Compound	Case	Method	Remark	E − ⟨E⟩ over O sites at q = +1 [eV]
interstitial H in non-crystalline In-W oxide of metal ratio In:W = 5:1	average over O sites having 4 In–O bonds	r2SCAN meta-GGA	a learned potential made the glass; not checked against measurements	0.09